Calculated properties

At the DFT-PBE level, GaSiTaO$_6$ [No. 102] (P = 7.5 GPa) shows a length of lattice vector a of 4.495 angstrom, a unit cell dimension c of 8.722 angstrom, a density of 7.062 g/cm3, an average nearest-neighbor distance of 1.829 angstrom and a mean distance between the silicon site and the 6 closest atoms of 1.794 angstrom.
At the DFT-PBEsol level, hexagonal CuSe (P = 3 GPa) shows a length of lattice vector a of 3.920 angstrom, a unit cell dimension c of 16.93 angstrom, a density of 6.304 g/cm3, an average nearest-neighbor distance of 2.321 angstrom, a shortest Cu–neighbor distance in the first coordination shell of 2.263 angstrom and a maximum first-shell bond length around copper of 2.407 angstrom. Experiment gives CuSe (hexagonal, P63/mmc) at ambient pressure a = 3.94, c = 17.26 Å. Experiment gives CuSe (klockmannite, P63/mmc) at ambient pressure a density of 5.99 g/cm³ (natural mineral).
At the DFT-PBEsol level, Ba2ZrTiO6 [Fm-3m] (started as Fm-3m) shows a length of lattice vector a of 8.154 angstrom, a density of 6.246 g/cm3, an average nearest-neighbor distance of 2.174 angstrom and a shortest Ti nearest-neighbor distance of 1.983 angstrom.
At the DFT-PBE level, wurtzite BN shows a length of lattice vector a of 2.555 angstrom, a unit cell dimension c of 4.225 angstrom, a density of 3.452 g/cm3, an average nearest-neighbor distance of 1.567 angstrom, a shortest N–neighbor distance in the first coordination shell of 1.567 angstrom and a maximum first-shell bond length around nitrogen of 1.583 angstrom. Measurements on it find a = 2.55 Å (wurtzite, 300 K) and a density of 3.48 g/cm³ (wurtzite, 300 K).